Compound & Functional & Remark & Reaction energy without zero-point or thermal corrections [eV] & Gibbs free energy of reaction at 200 °C and 1 bar partial pressure of each gas [eV] & Gibbs free energy of reaction at 300 °C and 1 bar partial pressure of each gas [eV] & Gibbs free energy of reaction at 400 °C and 1 bar partial pressure of each gas [eV] \\
\hline
Mo(s) formation from MoF$_6$(g) and 3 CH$_3$CH$_2$OH(g) with 3 CH$_3$CHO(g) and 6 HF(g) as by-products & RPBE//rev-vdW-DF2 & this method missed its lab check, putting depositions too far uphill & 3.46 & -0.47 & -1.20 & -1.93 \\